Computed values

Ir (Fm-3m), in shear on (111) along [1-10], other stresses relaxed; r²SCAN; shear-induced dilatation at 1.4% shear strain: 0.0 %; shear-induced dilatation at 3.5% shear strain: 0.1 %; shear-induced dilatation at 7% shear strain: 0.3 %; shear-induced dilatation at 10.5% shear strain: 0.6 %
AlAs (F-43m), in tension along [110], other stresses relaxed; r²SCAN; volume change at 15% tensile strain: 5.9 %; volume change at 17.5% tensile strain: 6.5 %; volume change at 20% tensile strain: 6.9 %; volume change at 22.5% tensile strain: 7.1 %; volume change at 25% tensile strain: 7.1 %; volume change at 27.5% tensile strain: 6.2 %
InP (F-43m), in hydrostatic tension; r²SCAN; ΔV/V_0 at an average linear strain of 0.8%: 2.4 %; ΔV/V_0 at an average linear strain of 2%: 6.1 %; ΔV/V_0 at an average linear strain of 4%: 12.5 %; ΔV/V_0 at an average linear strain of 6%: 19.1 %; ΔV/V_0 at an average linear strain of 8%: 26.0 %; ΔV/V_0 at an average linear strain of 10%: 33.1 %
Cu (Fm-3m), under a constant hydrostatic pressure of 4 GPa, in tension along [111], other stresses relaxed, stress and strain counted from the hydrostatic state; r²SCAN (remark: past the first instability in r2SCAN); volume change at 22.5% tensile strain: 14.9 %; volume change at 25% tensile strain: 16.8 %; volume change at 27.5% tensile strain: 18.8 %; volume change at 30% tensile strain: 20.6 %
AlNi (Pm-3m), in shear on (110) along [1-11], other stresses relaxed; r²SCAN; shear-induced dilatation at 33.9% shear strain: 1.8 %; shear-induced dilatation at 35% shear strain: 1.9 %; shear-induced dilatation at 36.8% shear strain: 2.0 %; shear-induced dilatation at 38.5% shear strain: 2.1 %
AlN (P6_3mc), wurtzite structure, in biaxial tension in (11-20), equal strains in the plane, free along its normal; r²SCAN; dilatation (V − V_0)/V_0 at ε_biaxial = 12%: 21.2 %; dilatation (V − V_0)/V_0 at ε_biaxial = 14%: 25.4 %; dilatation (V − V_0)/V_0 at ε_biaxial = 16%: 29.8 %; dilatation (V − V_0)/V_0 at ε_biaxial = 18%: 34.5 %; dilatation (V − V_0)/V_0 at ε_biaxial = 20%: 41.0 %
NbLiO3 (R3c), LiNbO3-type structure, in compression along [10-10], other stresses relaxed; r²SCAN; (V − V_0)/V_0 at 0.8% strain in compression: -0.4 %; (V − V_0)/V_0 at 2% strain in compression: -1.1 %; (V − V_0)/V_0 at 4% strain in compression: -2.1 %; (V − V_0)/V_0 at 6% strain in compression: -3.2 %; (V − V_0)/V_0 at 8% strain in compression: -4.3 %; (V − V_0)/V_0 at 10% strain in compression: -5.4 %
HfO2 (P2_1/c), baddeleyite structure, axes a < b < c, β = 100°, in tension along [010], other stresses relaxed; r²SCAN; volume change at 10.9% tensile strain: 3.6 %; volume change at 11.2% tensile strain: 4.0 %; volume change at 11.6% tensile strain: 4.4 %
AlRu (Pm-3m), under a constant hydrostatic pressure of 4 GPa, in tension along [100], other stresses relaxed, stress and strain counted from the hydrostatic state; r²SCAN; volume change at 15% tensile strain: 5.9 %; volume change at 16.4% tensile strain: 6.3 %; volume change at 17.5% tensile strain: 6.4 %; volume change at 18.1% tensile strain: 6.5 %; volume change at 18.8% tensile strain: 6.4 %; volume change at 20% tensile strain: 6.4 %
Ta (Im-3m), in tension along [221], other stresses relaxed; r²SCAN; volume change at 1% tensile strain: 0.3 %; volume change at 2.5% tensile strain: 0.8 %; volume change at 5% tensile strain: 1.7 %; volume change at 7.5% tensile strain: 2.4 %; volume change at 10% tensile strain: 3.0 %; volume change at 12.5% tensile strain: 3.8 %
GaAs (F-43m), ordered alloy with Al on 1 of 8 Ga sites, neutral Ga7AlAs8 cell of symmetry F-43m, in tension along [111], other stresses relaxed; r²SCAN; volume change at 15% tensile strain: 11.8 %; volume change at 17.5% tensile strain: 14.3 %
Mo (Im-3m), in tension along [211], other stresses relaxed; r²SCAN; volume change at 15% tensile strain: 5.5 %; volume change at 17.5% tensile strain: 6.5 %; volume change at 20% tensile strain: 7.1 %; volume change at 21.2% tensile strain: 7.3 %; volume change at 22.5% tensile strain: 7.0 %
Si (Fd-3m), ordered As-for-Si substitution (1 per 16 Si sites), neutral Si15As cell of symmetry F-43m, in shear on (111) along [11-2], other stresses relaxed; r²SCAN; shear-induced dilatation at 38.5% shear strain: -5.2 %; shear-induced dilatation at 42% shear strain: -6.3 %; shear-induced dilatation at 45.5% shear strain: -7.5 %; shear-induced dilatation at 49% shear strain: -8.8 %
Ti (P6_3/mmc), in shear on (10-10) along [-12-10], other stresses relaxed; r²SCAN (remark: in r2SCAN the structure is unstable, or nearly so, even before it's strained); shear-induced dilatation at 12.2% shear strain: 0.0 %; shear-induced dilatation at 14% shear strain: -0.1 %
Ge (Fd-3m), ordered Sn-for-Ge substitution (1 per 2 Ge sites), neutral GeSn cell of symmetry F-43m, in tension along [111], other stresses relaxed; r²SCAN; volume change at 15% tensile strain: 11.2 %; volume change at 17.5% tensile strain: 12.9 %; volume change at 20% tensile strain: 14.6 %; volume change at 22.5% tensile strain: 16.4 %
GaP (F-43m), in tension along [100], other stresses relaxed; r²SCAN; volume change at 30% tensile strain: 18.8 %; volume change at 32.5% tensile strain: 20.1 %; volume change at 35% tensile strain: 21.2 %; volume change at 37.5% tensile strain: 21.7 %